Simulation summary

According to ωB97X-D3(BJ), gaseous RhH3 has a μ$_{tot}$ of 2.83 D.
According to rev-vdW-DF2, gaseous Zn(C13H22N)(Et) (C13H22N has SMILES Cc1c(C)c(CCN(C)C)[c-](C)c1C) (from the crystalline phase in P21/c with Z$_{prim}$ = 8) has a total dipole moment μ$_{tot}$ of 4.11 D, a mean bond length ⟨d(Zn–C)⟩ of 2.157 Å and a mean bond length ⟨d(Zn–N)⟩ of 2.348 Å.
At the ωB97X-D3(BJ) level, gaseous Ti(CH3O)3I shows a μ$_{tot}$ of 4.27 D.
According to ωB97X-D3(BJ), gaseous Mo(OSiF(OSiH3)2)(OH)Cl4 has a μ$_{tot}$ of 2.56 D.
According to ωB97X-D3(BJ), gaseous Ni(SiClF2)Cl has a μ$_{tot}$ of 3.05 D.
At the ωB97X-D3(BJ) level, gaseous Hf(OH)F3 shows a μ$_{tot}$ of 2.73 D.
According to ωB97X-D3(BJ), gaseous Nb(CH3O)3F2 has a μ$_{tot}$ of 3.03 D.
At the ωB97X-D3(BJ) level, gaseous WBr2F3 shows a μ$_{tot}$ of 0.47 D.